Relaxed structures from a DFT study of Be on Zn's site at the intrinsic stacking fault on (111) in ZnS (F-43m)

They can include metastable forms and reference structures, such as a clean host or a free molecule. Learned potentials proposed many of the starting structures, and made any amorphous part.

A guest at one site (BeS96Zn95), relaxed in r2SCAN:
192
Lattice="11.4345 -6.6017 0 0 13.2034 0 0 0 24.9151" pbc="T T T"
S 5.718 -3.301 2.328
S 9.527 -3.3 2.324
S 0 0 2.324
S 3.812 0 2.324
S 7.624 -0.001 2.328
S 1.906 3.301 2.324
S 5.719 3.302 2.324
S 9.528 3.3 2.328
S 0 6.602 2.328
S 3.811 6.602 2.328
S 7.623 6.601 2.328
S 1.906 9.9 2.324
Zn 7.624 -4.402 3.109
Zn 11.433 -4.4 3.101
Zn 5.717 -1.1 3.106
Zn 9.53 -1.101 3.109
Zn 3.814 2.202 3.101
Zn 7.622 2.2 3.109
Zn 1.906 5.501 3.106
Zn 5.716 5.501 3.109
Zn 9.53 5.502 3.106
Zn 0 8.804 3.109
Zn 3.812 8.804 3.109
Zn 1.906 12.101 3.101
S 7.627 -4.405 5.446
S 11.432 -4.4 5.436
S 5.718 -1.101 5.442
S 9.534 -1.102 5.446
S 3.814 2.202 5.436
S 7.619 2.197 5.446
S 1.906 5.502 5.442
S 5.713 5.5 5.446
S 9.528 5.501 5.442
S -0.001 8.807 5.446
S 3.813 8.807 5.446
S 1.906 12.1 5.436
Zn 9.535 -5.505 6.229
Zn 3.812 -2.194 6.229
Zn 7.624 -2.201 6.219
Zn 1.906 1.1 6.2
Zn 5.712 1.097 6.229
Zn 9.529 1.1 6.223
Zn 0.006 4.398 6.229
Zn 3.806 4.398 6.229
Zn 7.622 4.4 6.219
Zn 1.906 7.704 6.219
Zn 5.717 7.702 6.223
Zn 0 11.01 6.229
S 1.906 1.1 8.53
S 9.543 -5.508 8.567
S 3.81 -2.184 8.567
S 7.623 -2.201 8.554
S 5.703 1.094 8.567
S 9.529 1.1 8.56
S 0.013 4.392 8.567
S 3.798 4.392 8.567
S 7.623 4.401 8.554
S 1.906 7.702 8.554
S 5.717 7.702 8.56
S 0.002 11.019 8.567
Zn 5.714 -3.297 9.338
Zn 9.53 -3.301 9.332
Zn 7.618 0.001 9.338
Zn 5.717 3.301 9.332
Zn 9.532 3.305 9.338
Zn 0.002 6.597 9.338
Zn 3.81 6.597 9.338
Zn 7.628 6.602 9.338
Zn 1.906 9.904 9.332
Zn 0.027 0.016 9.374
Zn 3.784 0.016 9.374
Zn 1.906 3.27 9.374
S 5.693 -3.282 11.676
S 9.522 -3.297 11.668
S 7.594 0.012 11.676
S 0.141 0.081 11.724
S 3.671 0.081 11.724
S 1.906 3.139 11.724
S 5.724 3.305 11.668
S 9.553 3.32 11.676
S 0.005 6.571 11.676
S 3.807 6.571 11.676
S 7.652 6.613 11.676
S 1.906 9.895 11.668
Zn 9.58 -5.496 12.45
Be 1.906 1.101 12.446
Zn 9.529 1.1 12.446
Zn 3.791 4.355 12.45
Zn 5.717 7.702 12.446
Zn 3.782 -2.159 12.451
Zn 7.615 -2.196 12.452
Zn 5.666 1.106 12.45
Zn 0.021 4.355 12.45
Zn 7.631 4.406 12.452
Zn 1.906 7.693 12.452
Zn 0.03 11.044 12.45
S 1.906 1.1 14.615
S 9.533 -5.5 14.786
S 3.808 -2.198 14.786
S 7.622 -2.2 14.789
S 5.713 1.102 14.786
S 9.529 1.1 14.784
S 0 4.397 14.786
S 3.811 4.397 14.786
S 7.625 4.402 14.789
S 1.906 7.7 14.789
S 5.717 7.702 14.784
S 0.003 11.005 14.786
Zn 0.028 0.016 15.522
Zn 3.784 0.016 15.523
Zn 1.906 3.269 15.522
Zn 5.714 -3.3 15.563
Zn 9.528 -3.301 15.566
Zn 7.621 0.002 15.563
Zn 5.718 3.302 15.566
Zn 9.532 3.302 15.563
Zn -0.001 6.599 15.563
Zn 3.812 6.599 15.563
Zn 7.626 6.604 15.563
Zn 1.906 9.901 15.566
S 9.527 -3.3 17.9
S 0.013 0.007 17.865
S 3.799 0.007 17.865
S 7.62 0.003 17.897
S 1.906 3.286 17.865
S 5.719 3.302 17.9
S 9.533 3.302 17.897
S -0.001 6.598 17.897
S 3.813 6.598 17.897
S 7.626 6.604 17.897
S 1.906 9.9 17.899
S 5.713 9.903 17.897
Zn 7.621 -4.399 18.677
Zn 1.906 -1.098 18.667
Zn 5.705 -1.093 18.66
Zn 9.525 -1.1 18.677
Zn 0.002 2.199 18.667
Zn 3.81 2.199 18.667
Zn 7.626 2.203 18.677
Zn 1.906 5.487 18.66
Zn 5.721 5.502 18.677
Zn 9.542 5.508 18.66
Zn 0.001 8.798 18.677
Zn 3.81 8.798 18.677
S 7.622 -4.4 21.012
S 1.906 -1.099 21.003
S 5.712 -1.097 21
S 9.527 -1.1 21.012
S 0.001 2.2 21.003
S 3.811 2.2 21.003
S 7.625 2.202 21.012
S 1.906 5.495 20.999
S 5.719 5.502 21.012
S 9.535 5.505 20.999
S 0.001 8.8 21.012
S 3.811 8.8 21.012
Zn 9.53 -5.501 21.786
Zn 3.81 -2.201 21.786
Zn 7.617 -2.197 21.786
Zn 1.906 1.1 21.786
Zn 5.717 1.101 21.787
Zn 9.529 1.1 21.792
Zn 0 4.4 21.786
Zn 3.812 4.4 21.786
Zn 7.629 4.404 21.786
Zn 1.906 7.695 21.786
Zn 5.717 7.702 21.793
Zn 0.001 11.003 21.786
S 9.529 -5.501 24.123
S 3.811 -2.201 24.123
S 7.62 -2.199 24.123
S 1.906 1.1 24.122
S 5.717 1.101 24.123
S 9.529 1.1 24.128
S 0 4.401 24.123
S 3.812 4.401 24.123
S 7.626 4.403 24.123
S 1.906 7.698 24.123
S 5.717 7.702 24.128
S 0.001 11.002 24.123
Zn 5.716 -3.301 24.907
Zn 9.527 -3.3 24.902
Zn 0 0 24.903
Zn 3.812 0 24.903
Zn 7.622 0 24.907
Zn 1.906 3.301 24.903
Zn 5.72 3.302 24.902
Zn 9.53 3.301 24.907
Zn 0 6.601 24.907
Zn 3.812 6.601 24.907
Zn 7.624 6.602 24.907
Zn 1.906 9.9 24.902

A guest at one site (BeS96Zn95), relaxed in r2SCAN:
192
Lattice="11.4345 -6.6017 0 0 13.2034 0 0 0 24.9151" pbc="T T T"
S 5.727 -3.307 2.335
S 9.53 -3.3 2.332
S 0 0 2.329
S 3.813 -0.002 2.332
S 7.623 0 2.324
S 1.905 3.302 2.332
S 5.708 3.295 2.335
S 9.528 3.301 2.332
S 0 6.612 2.335
S 3.812 6.601 2.324
S 7.623 6.6 2.332
S 1.908 9.902 2.332
Zn 7.633 -4.407 3.125
Zn 1.906 -1.1 3.109
Zn 5.721 -1.103 3.106
Zn 9.53 -1.096 3.106
Zn 0 2.2 3.109
Zn 3.802 2.195 3.125
Zn 7.619 2.199 3.106
Zn 1.905 5.505 3.106
Zn 5.715 5.498 3.106
Zn 9.53 5.502 3.11
Zn 0 8.814 3.125
Zn 3.816 8.801 3.106
S 1.909 -1.102 5.444
S 5.725 -1.106 5.441
S 9.53 -1.091 5.441
S 0 2.203 5.445
S 7.615 2.196 5.441
S 1.905 5.511 5.441
S 5.71 5.496 5.441
S 9.527 5.5 5.445
S 3.821 8.798 5.441
S 7.648 -4.415 5.466
S 3.788 2.186 5.466
S 0 8.83 5.466
Zn 3.817 -2.204 6.212
Zn 7.632 -2.206 6.221
Zn 5.709 1.095 6.222
Zn 9.529 1.11 6.221
Zn 0.001 4.407 6.212
Zn 3.803 4.396 6.221
Zn 7.618 4.398 6.212
Zn 1.906 7.712 6.221
Zn 5.726 7.697 6.222
Zn 9.557 -5.518 6.261
Zn 1.878 1.084 6.261
Zn 0.001 11.035 6.261
S 3.819 -2.205 8.544
S 0 4.408 8.544
S 7.617 4.397 8.544
S 9.669 -5.583 8.608
S 7.649 -2.219 8.555
S 1.766 1.019 8.608
S 5.689 1.087 8.555
S 9.532 1.131 8.555
S 3.786 4.383 8.555
S 1.904 7.733 8.555
S 5.746 7.688 8.555
S 0 11.164 8.607
Zn 5.727 -3.306 9.327
Zn 9.56 -3.342 9.329
Be 0.001 0 9.33
Zn 3.761 -0.006 9.329
Zn 7.623 0 9.326
Zn 1.875 3.26 9.329
Zn 5.709 3.295 9.327
Zn 9.55 3.347 9.329
Zn 0.001 6.612 9.327
Zn 3.812 6.601 9.326
Zn 7.674 6.596 9.329
Zn 1.886 9.949 9.329
S 0 0 11.499
S 5.719 -3.302 11.665
S 9.532 -3.303 11.665
S 3.809 -0.001 11.665
S 7.623 0 11.665
S 1.904 3.299 11.665
S 5.717 3.3 11.665
S 9.53 3.304 11.665
S 0 6.603 11.665
S 3.812 6.602 11.665
S 7.627 6.6 11.665
S 1.906 9.906 11.665
Zn 9.556 -5.517 12.408
Zn 3.813 -2.201 12.447
Zn 7.625 -2.202 12.447
Zn 1.879 1.085 12.408
Zn 5.715 1.1 12.447
Zn 9.53 1.102 12.447
Zn 0 4.402 12.447
Zn 3.811 4.399 12.447
Zn 7.622 4.401 12.447
Zn 1.905 7.704 12.447
Zn 5.72 7.701 12.447
Zn 0.001 11.033 12.408
S 9.54 -5.508 14.755
S 3.813 -2.201 14.784
S 7.625 -2.202 14.785
S 1.895 1.094 14.755
S 5.716 1.1 14.785
S 9.529 1.102 14.785
S 0 4.402 14.784
S 3.81 4.4 14.785
S 7.622 4.4 14.784
S 1.906 7.704 14.785
S 5.719 7.701 14.785
S 0 11.016 14.754
Zn 5.718 -3.301 15.565
Zn 9.532 -3.31 15.553
Zn 0 0 15.564
Zn 3.803 0.002 15.553
Zn 7.623 0 15.564
Zn 1.904 3.292 15.553
Zn 5.717 3.3 15.565
Zn 9.536 3.307 15.553
Zn 0 6.602 15.565
Zn 3.812 6.602 15.564
Zn 7.632 6.604 15.553
Zn 1.899 9.909 15.553
S 5.717 -3.3 17.899
S 9.529 -3.305 17.891
S 0 0 17.896
S 3.808 0.002 17.891
S 7.623 0 17.899
S 1.906 3.297 17.891
S 5.719 3.301 17.899
S 9.532 3.303 17.891
S 0 6.601 17.899
S 3.812 6.602 17.899
S 7.627 6.603 17.891
S 1.903 9.905 17.891
Zn 7.623 -4.401 18.676
Zn 1.906 -1.101 18.677
Zn 5.714 -1.098 18.675
Zn 9.529 -1.104 18.675
Zn 0 2.201 18.677
Zn 3.812 2.2 18.676
Zn 7.627 2.202 18.675
Zn 1.906 5.498 18.675
Zn 5.721 5.503 18.675
Zn 9.529 5.501 18.677
Zn 0 8.802 18.676
Zn 3.808 8.804 18.675
S 7.624 -4.401 21.011
S 1.906 -1.101 21.013
S 5.716 -1.1 21.012
S 9.529 -1.102 21.012
S 0 2.201 21.013
S 3.811 2.2 21.011
S 7.624 2.201 21.012
S 1.906 5.5 21.012
S 5.719 5.502 21.012
S 9.529 5.501 21.013
S 0 8.803 21.011
S 3.811 8.803 21.012
Zn 9.529 -5.501 21.793
Zn 3.812 -2.201 21.795
Zn 7.622 -2.201 21.791
Zn 1.906 1.1 21.793
Zn 5.718 1.101 21.791
Zn 9.53 1.099 21.791
Zn 0 4.401 21.795
Zn 3.813 4.401 21.791
Zn 7.623 4.401 21.795
Zn 1.906 7.701 21.791
Zn 5.717 7.703 21.791
Zn 0 11.003 21.793
S 9.529 -5.501 24.129
S 3.814 -2.202 24.132
S 7.624 -2.201 24.127
S 1.906 1.1 24.129
S 5.717 1.1 24.127
S 9.529 1.101 24.127
S 0 4.403 24.132
S 3.811 4.4 24.127
S 7.621 4.4 24.132
S 1.906 7.702 24.127
S 5.718 7.702 24.127
S 0 11.002 24.129
Zn 5.721 -3.303 24.912
Zn 9.529 -3.301 24.91
Zn 0 0 24.908
Zn 3.812 0 24.91
Zn 7.623 0 24.904
Zn 1.906 3.301 24.91
Zn 5.714 3.299 24.912
Zn 9.529 3.3 24.91
Zn 0 6.605 24.912
Zn 3.812 6.602 24.904
Zn 7.623 6.602 24.91
Zn 1.906 9.902 24.91

A guest at one site (BeS96Zn95), relaxed in r2SCAN:
192
Lattice="11.4345 -6.6017 0 0 13.2034 0 0 0 24.9151" pbc="T T T"
S 5.715 -3.299 2.32
S 9.529 -3.301 2.32
S 0.001 0 2.319
S 3.812 0 2.32
S 7.624 0 2.327
S 1.907 3.3 2.32
S 5.721 3.303 2.32
S 9.53 3.3 2.32
S 0.001 6.598 2.32
S 3.812 6.602 2.327
S 7.624 6.602 2.32
S 1.906 9.902 2.32
Zn 7.621 -4.4 3.098
Zn 1.907 -1.101 3.099
Zn 5.717 -1.1 3.104
Zn 9.53 -1.102 3.104
Zn 0.001 2.201 3.099
Zn 3.815 2.202 3.098
Zn 7.625 2.201 3.104
Zn 1.906 5.5 3.104
Zn 5.719 5.502 3.104
Zn 9.529 5.501 3.099
Zn 0.001 8.799 3.098
Zn 3.811 8.803 3.104
S 7.621 -4.4 5.435
S 1.907 -1.101 5.435
S 5.717 -1.101 5.441
S 9.53 -1.101 5.441
S 0.001 2.201 5.435
S 3.814 2.202 5.435
S 7.623 2.201 5.441
S 1.906 5.501 5.441
S 5.719 5.501 5.441
S 9.529 5.501 5.435
S 0.001 8.8 5.435
S 3.812 8.803 5.441
Zn 9.528 -5.5 6.211
Zn 3.811 -2.2 6.223
Zn 7.624 -2.201 6.221
Zn 1.908 1.101 6.211
Zn 5.717 1.1 6.221
Zn 9.529 1.101 6.221
Zn 0.001 4.399 6.223
Zn 3.811 4.401 6.221
Zn 7.625 4.402 6.223
Zn 1.907 7.703 6.221
Zn 5.719 7.701 6.221
Zn 0.001 11.001 6.211
S 9.527 -5.501 8.546
S 1.908 1.101 8.546
S 0 11.001 8.546
S 3.809 -2.199 8.56
S 7.626 -2.202 8.557
S 5.715 1.098 8.557
S 9.529 1.103 8.557
S 0.001 4.398 8.56
S 3.809 4.4 8.557
S 7.626 4.403 8.56
S 1.907 7.705 8.557
S 5.72 7.7 8.557
Zn 5.718 -3.301 9.337
Zn 9.53 -3.307 9.347
Zn 0.001 0 9.316
Zn 3.806 0.002 9.347
Zn 7.624 0 9.34
Zn 1.905 3.294 9.347
Zn 5.718 3.301 9.337
Zn 9.534 3.304 9.347
Zn 0.001 6.601 9.337
Zn 3.812 6.601 9.34
Zn 7.629 6.604 9.347
Zn 1.901 9.906 9.347
S 0 0 11.649
S 5.716 -3.3 11.675
S 9.53 -3.318 11.689
S 3.797 0.007 11.689
S 7.623 0 11.68
S 1.905 3.284 11.689
S 5.719 3.301 11.675
S 9.543 3.31 11.689
S 0 6.6 11.675
S 3.812 6.601 11.68
S 7.638 6.609 11.689
S 1.892 9.912 11.689
Zn 9.557 -5.518 12.497
Zn 3.81 -2.2 12.457
Zn 7.626 -2.205 12.46
Zn 1.878 1.084 12.496
Zn 5.713 1.1 12.46
Zn 9.531 1.104 12.46
Zn 0 4.399 12.456
Zn 3.809 4.397 12.46
Zn 7.625 4.402 12.457
Zn 1.904 7.706 12.46
Zn 5.722 7.702 12.46
Zn 0 11.034 12.497
S 9.669 -5.583 14.846
S 3.815 -2.203 14.793
S 7.646 -2.22 14.797
S 1.765 1.019 14.846
S 5.69 1.09 14.797
S 9.534 1.129 14.797
S 0 4.405 14.793
S 3.789 4.382 14.797
S 7.619 4.398 14.793
S 1.901 7.73 14.797
S 5.745 7.692 14.797
S 0 11.165 14.846
Zn 5.724 -3.305 15.569
Zn 9.555 -3.344 15.567
Be 0 0 15.566
Zn 3.761 -0.001 15.567
Zn 7.623 0 15.562
Zn 1.88 3.257 15.567
Zn 5.711 3.297 15.569
Zn 9.553 3.345 15.567
Zn 0 6.609 15.569
Zn 3.812 6.601 15.562
Zn 7.673 6.6 15.567
Zn 1.882 9.946 15.567
S 0 0 17.724
S 5.716 -3.3 17.902
S 9.527 -3.306 17.899
S 3.808 0.004 17.899
S 7.623 0 17.897
S 1.908 3.296 17.899
S 5.719 3.302 17.902
S 9.534 3.302 17.899
S 0 6.599 17.902
S 3.812 6.601 17.897
S 7.627 6.605 17.899
S 1.901 9.903 17.899
Zn 1.879 -1.085 18.63
Zn 0 2.169 18.63
Zn 9.556 5.517 18.631
Zn 7.621 -4.4 18.68
Zn 5.715 -1.098 18.674
Zn 9.528 -1.104 18.674
Zn 3.814 2.202 18.68
Zn 7.627 2.201 18.674
Zn 1.907 5.497 18.674
Zn 5.72 5.504 18.674
Zn 0 8.799 18.68
Zn 3.808 8.803 18.674
S 7.621 -4.4 21.013
S 1.893 -1.093 20.974
S 5.715 -1.097 21.009
S 9.528 -1.105 21.009
S 0.001 2.185 20.974
S 3.814 2.202 21.013
S 7.628 2.201 21.009
S 1.907 5.497 21.009
S 5.721 5.504 21.009
S 9.542 5.509 20.974
S 0.001 8.8 21.013
S 3.808 8.803 21.009
Zn 9.532 -5.503 21.778
Zn 3.799 -2.193 21.771
Zn 7.62 -2.199 21.79
Zn 1.904 1.099 21.778
Zn 5.721 1.103 21.79
Zn 9.53 1.096 21.789
Zn 0.001 4.386 21.771
Zn 3.816 4.402 21.79
Zn 7.637 4.409 21.771
Zn 1.906 7.698 21.79
Zn 5.715 7.705 21.79
Zn 0.001 11.006 21.778
S 9.531 -5.502 24.114
S 3.806 -2.197 24.111
S 7.621 -2.2 24.125
S 1.905 1.1 24.115
S 5.72 1.102 24.125
S 9.53 1.098 24.125
S 0.001 4.394 24.111
S 3.814 4.402 24.125
S 7.63 4.404 24.111
S 1.906 7.699 24.125
S 5.716 7.703 24.125
S 0.001 11.004 24.115
Zn 5.711 -3.297 24.898
Zn 9.529 -3.302 24.898
Zn 0.001 0 24.898
Zn 3.811 0.001 24.898
Zn 7.624 0 24.906
Zn 1.907 3.3 24.898
Zn 5.725 3.305 24.898
Zn 9.531 3.301 24.898
Zn 0.001 6.594 24.898
Zn 3.812 6.602 24.906
Zn 7.625 6.603 24.898
Zn 1.905 9.903 24.898

A guest at one site (BeS96Zn95), relaxed in r2SCAN:
192
Lattice="11.4345 -6.6017 0 0 13.2034 0 0 0 24.9151" pbc="T T T"
Zn 9.539 -3.306 0.013
Zn 0.001 0.001 -0.002
Zn 3.811 0.001 -0.002
Zn 1.906 3.301 -0.002
Zn 5.707 3.295 0.014
Zn 1.906 9.915 0.014
S 5.726 -3.304 2.329
S 3.814 -0.001 2.333
S 7.63 -0.005 2.329
S 1.906 3.304 2.333
S 9.52 3.298 2.329
S 0.001 6.611 2.329
S 3.811 6.611 2.329
S 7.616 6.597 2.329
S 11.432 6.601 2.333
S 9.554 -3.315 2.355
S 5.692 3.287 2.355
S 1.906 9.932 2.355
Zn 7.631 -4.406 3.109
Zn 5.722 -1.103 3.102
Zn 9.537 -1.105 3.109
Zn 7.615 2.196 3.109
Zn 1.906 5.507 3.102
Zn 5.709 5.497 3.109
Zn 9.524 5.499 3.102
Zn 0 8.812 3.109
Zn 3.812 8.812 3.109
Zn 1.906 -1.067 3.15
Zn 0.029 2.185 3.15
Zn 3.783 2.185 3.15
S 7.65 -4.413 5.443
S 5.722 -1.102 5.435
S 9.553 -1.117 5.443
S 7.596 2.189 5.443
S 1.906 5.507 5.435
S 5.693 5.484 5.443
S 9.524 5.499 5.435
S 0.003 8.833 5.443
S 3.809 8.832 5.443
S 1.906 -0.938 5.497
S 0.14 2.12 5.497
S 3.671 2.12 5.497
Zn 9.579 -5.504 6.212
Zn 3.789 -2.155 6.212
Zn 7.631 -2.205 6.21
Be 1.906 1.101 6.217
Zn 5.667 1.098 6.212
Zn 9.529 1.101 6.209
Zn 0.028 4.359 6.212
Zn 3.784 4.359 6.212
Zn 7.615 4.397 6.21
Zn 1.906 7.711 6.21
Zn 5.717 7.702 6.209
Zn 0.023 11.048 6.212
S 1.906 1.101 8.376
S 9.532 -5.499 8.544
S 3.808 -2.199 8.544
S 7.622 -2.2 8.544
S 5.714 1.103 8.544
S 9.529 1.101 8.544
S 0 4.398 8.544
S 3.812 4.398 8.544
S 7.624 4.402 8.544
S 1.906 7.701 8.544
S 5.717 7.703 8.544
S 0.003 11.005 8.544
Zn 5.716 -3.299 9.324
Zn 9.527 -3.3 9.326
Zn 0.026 0.016 9.284
Zn 3.786 0.016 9.284
Zn 7.621 0.001 9.324
Zn 1.906 3.271 9.284
Zn 5.719 3.302 9.327
Zn 9.53 3.303 9.324
Zn 0.001 6.6 9.324
Zn 3.811 6.6 9.324
Zn 7.625 6.603 9.324
Zn 1.906 9.901 9.326
S 0.011 0.007 11.632
S 3.8 0.007 11.632
S 1.906 3.288 11.632
S 5.716 -3.299 11.663
S 9.528 -3.3 11.663
S 7.621 0.001 11.663
S 5.718 3.302 11.663
S 9.53 3.302 11.663
S 0 6.6 11.663
S 3.811 6.6 11.663
S 7.625 6.603 11.663
S 1.906 9.902 11.663
Zn 9.538 -5.504 12.436
Zn 3.81 -2.191 12.436
Zn 7.622 -2.2 12.448
Zn 1.906 1.101 12.447
Zn 5.708 1.098 12.436
Zn 9.529 1.101 12.448
Zn 0.007 4.395 12.436
Zn 3.804 4.395 12.436
Zn 7.624 4.402 12.448
Zn 1.906 7.701 12.448
Zn 5.717 7.702 12.448
Zn 0.002 11.013 12.436
S 9.532 -5.503 14.778
S 3.812 -2.197 14.778
S 7.624 -2.201 14.786
S 1.906 1.101 14.783
S 5.714 1.099 14.778
S 9.529 1.101 14.787
S 0.003 4.4 14.778
S 3.808 4.4 14.778
S 7.622 4.401 14.786
S 1.906 7.703 14.786
S 5.717 7.702 14.787
S 0 11.007 14.778
Zn 5.716 -3.299 15.564
Zn 9.532 -3.302 15.56
Zn 0 0 15.567
Zn 3.812 0 15.567
Zn 7.621 0.001 15.564
Zn 1.906 3.301 15.567
Zn 5.714 3.299 15.56
Zn 9.531 3.303 15.564
Zn 0.001 6.6 15.564
Zn 3.811 6.6 15.564
Zn 7.625 6.603 15.564
Zn 1.906 9.907 15.56
S 5.717 -3.3 17.9
S 9.53 -3.301 17.897
S 0 0 17.902
S 3.812 0 17.902
S 7.622 0.001 17.9
S 1.906 3.302 17.902
S 5.716 3.301 17.897
S 9.53 3.302 17.9
S 0 6.601 17.9
S 3.811 6.601 17.9
S 7.624 6.602 17.9
S 1.906 9.904 17.897
Zn 7.624 -4.4 18.678
Zn 1.906 -1.1 18.681
Zn 5.718 -1.1 18.684
Zn 9.528 -1.101 18.678
Zn 0 2.201 18.681
Zn 3.812 2.201 18.681
Zn 7.623 2.202 18.678
Zn 1.906 5.502 18.684
Zn 5.718 5.501 18.678
Zn 9.528 5.502 18.684
Zn 0.001 8.803 18.678
Zn 3.811 8.803 18.678
S 7.624 -4.401 21.015
S 1.906 -1.1 21.017
S 5.719 -1.101 21.021
S 9.529 -1.101 21.015
S 0 2.201 21.017
S 3.812 2.201 21.017
S 7.622 2.201 21.015
S 1.906 5.504 21.021
S 5.717 5.501 21.015
S 9.527 5.501 21.021
S 0.001 8.804 21.015
S 3.811 8.804 21.015
Zn 9.529 -5.501 21.798
Zn 3.812 -2.201 21.798
Zn 7.627 -2.202 21.801
Zn 1.906 1.101 21.796
Zn 5.718 1.101 21.798
Zn 9.529 1.101 21.792
Zn 0 4.402 21.798
Zn 3.812 4.402 21.798
Zn 7.62 4.4 21.801
Zn 1.906 7.706 21.801
Zn 5.717 7.702 21.792
Zn 0 11.003 21.798
S 3.813 -2.2 24.135
S 7.633 -2.206 24.138
S 1.906 1.101 24.132
S 5.718 1.099 24.135
S 9.529 1.101 24.127
S 0.001 4.403 24.135
S 3.811 4.403 24.135
S 7.613 4.396 24.138
S 11.433 4.402 24.135
S 1.906 7.714 24.138
S 5.717 7.702 24.127
S 9.528 7.701 24.135
Zn 5.721 -3.302 24.909
Zn 7.626 -0.002 24.909
Zn 9.525 3.3 24.909
Zn 0.001 6.606 24.909
Zn 3.811 6.606 24.909
Zn 7.62 6.599 24.909
